* YPSe2S2 [P-1]: r²SCAN+rVV10 calculated least direct gap 1.66 eV
* KNa3Au2Bi2 [Pm]: r²SCAN+rVV10 calculated least direct gap 0.81 eV, calculated band gap with spin-orbit coupling 0.32 eV
* NaBaBi [P-62m]: r²SCAN+rVV10 calculated least direct gap 0.88 eV, calculated band gap with spin-orbit coupling 0.51 eV
* SeF [P1]: r²SCAN+rVV10 calculated least direct gap 1.69 eV
* MgFeGaO4 [Imma]: HSE06 hybrid DFT calculated least direct gap 3.12 eV
* sulvanite Cu3NbTe4 [P-43m]: HSE06 hybrid DFT calculated least direct gap 2.01 eV, calculated band gap with spin-orbit coupling 1.40 eV, calculated least direct gap with spin-orbit coupling 2.00 eV
* SbO(AsO4) [C2/c]: HSE06 hybrid DFT calculated least direct gap 4.00 eV, calculated band gap with spin-orbit coupling 4.00 eV, calculated least direct gap with spin-orbit coupling 4.00 eV
* CoMn2O6 [C2/m]: HSE06 hybrid DFT calculated least direct gap 2.80 eV
* Tl2NdBiS4 [P2/m]: HSE06 hybrid DFT (remark: 4f levels left out) calculated least direct gap 1.74 eV
* Na2Cu(C5O5)2·6H2O [P-1]: HSE06 hybrid DFT calculated least direct gap 2.75 eV
* HgBeSe2 [Pna21]: HSE06 hybrid DFT calculated least direct gap 1.92 eV, calculated band gap with spin-orbit coupling 1.79 eV, calculated least direct gap with spin-orbit coupling 1.79 eV
* CuGaBr4 [P-42c]: r²SCAN+rVV10 calculated least direct gap 2.05 eV
* C4H5AgN4O3 [P21]: HSE06 hybrid DFT calculated least direct gap 3.46 eV, calculated band gap with spin-orbit coupling 3.28 eV
* KNa2AlP2 [Ibam]: r²SCAN+rVV10 calculated least direct gap 1.59 eV
* Cs2RbGdF6 [P2_1/c]: HSE06 hybrid DFT calculated least direct gap 8.12 eV
* SnF3 [Fm-3m]: GW (G0W0 from r²SCAN) calculated least direct gap 6.54 eV, quasiparticle weight at valence top 0.80, quasiparticle weight at conduction bottom 0.84, calculated band gap with spin-orbit coupling 5.95 eV, calculated least direct gap with spin-orbit coupling 6.52 eV